DFT results

| compound | space group | system | theory | remark | ω_max(Γ) [1/cm] | measured |
|---|---|---|---|---|---|---|
| SnSiO₄ | I4₁md, tetragonal | - | rigid-ion Morse (force field) | without LO-TO splitting | 994 | - |
| AgCu | P4/mmm | - | EAM (force field) | without LO-TO splitting | 209 | - |
| ZrNbO₄ | P4̄m2, tetragonal | - | MACE-MPA-0 (machine-learned potential) | without LO-TO splitting | 566 | - |
| In₂Ca | Fd3̄m, cubic | - | DFT (r2SCAN) | without LO-TO splitting | 190 | - |
| AlB2-type TaB₂ | P6/mmm, hexagonal | biaxial ε∥ = +0.75%, (0001) plane | DFT (LDA) | without LO-TO splitting | 809 | - |
| ZrSi | Cmmm | on the lattice of TiSi | WC | without LO-TO splitting | 440 | - |
| TiZrCa₂O₆ | P4mm, tetragonal | - | DFT-PBE | without LO-TO splitting | 793 | - |
| Ti₂Zr₃HfN₆ | Amm2, orthorhombic | - | MACE-MPA-0 (machine-learned potential) | without LO-TO splitting | 568 | - |
| ZrAl₂MgO₆ | P4/mmm, tetragonal | - | DFT-PBEsol | without LO-TO splitting | 883 | - |
| CsCl-type SmCd | Pm-3m | - | DFT-PBEsol | without LO-TO splitting | 109 | - |
| Zn₂SSe | P3m1, trigonal | - | SevenNet-0 (machine-learned potential) | without LO-TO splitting | 261 | - |
| PbV₃ | P6₃/mmc, hexagonal | - | DFT-PBEsol | without LO-TO splitting | 277 | - |
| SiSn | R3̄m, rhombohedral | - | DFT-PBE | without LO-TO splitting | 363 | - |
| Sb₂FeGaO₆ | R3, rhombohedral | - | PET-OMat-S (machine-learned potential) | without LO-TO splitting | 674 | - |
| Ti₂NF₂Cl | Pmmm, orthorhombic | - | SevenNet-0 (machine-learned potential) | without LO-TO splitting | 506 | - |
| PtTe₂ | - | free-standing 2D crystal | PET-OMAD-S (machine-learned potential) | without LO-TO splitting | 188 | - |
| AgAlGe | F-43m | - | DFT-PBEsol | without LO-TO splitting | 227 | - |
| CoRh | P6̄m2, hexagonal | biaxial ε∥ = +1.2%, (101̄0) plane | DFT-PBEsol | without LO-TO splitting | 263 | - |
| hcp Ag | - | - | revPBE+D3(BJ) | without LO-TO splitting | 192 | - |
| antiperovskite SnCa₃O | - | - | SevenNet-l3i5 (machine-learned potential) | without LO-TO splitting | 283 | - |
| ScGa3C3 | P-6m2 | - | DFT (LDA) | without LO-TO splitting | 626 | - |
| L10 NiFe | P4/mmm | +3% biaxial strain in the (100) plane | EAM (force field) | without LO-TO splitting | 261 | - |
| Ga₂MgN₂ | R3̄m, rhombohedral | - | MACE-MPA-0 (machine-learned potential) | without LO-TO splitting | 467 | - |
| BaAg2O2 | I41/amd | on the lattice of SrAg2O2 | DFT-PBEsol | without LO-TO splitting | 590 | - |
| InScN2 | R3m | - | PET-OMat-S (machine-learned potential) | without LO-TO splitting | 565 | - |
| In2O | Pn-3m | - | DFT (r2SCAN) | without LO-TO splitting | 324 | - |
| AlScN₂ | P4/mmm, tetragonal | - | MACE-MPA-0 (machine-learned potential) | without LO-TO splitting | 553 | - |
| cubic SrF₂ | Fm3̄m, cubic | - | PBE+D3(BJ)+SOC | without LO-TO splitting | 295 | highest zone-centre phonon 383 cm⁻¹ (fluorite, 300 K) |
| MnNbB | Fmmm, orthorhombic | - | PET-OMat-S (machine-learned potential) | without LO-TO splitting | 651 | - |
| AlGaLu₂O₆ | R3, rhombohedral | - | MACE-MPA-0 (machine-learned potential) | without LO-TO splitting | 637 | - |
| Hf2ZrSiS8 | Cm | - | MACE-MPA-0 (machine-learned potential) | without LO-TO splitting | 433 | - |
| Ca₂SiCO₆ | R32, rhombohedral | - | SevenNet-l3i5 (machine-learned potential) | without LO-TO splitting | 1330 | - |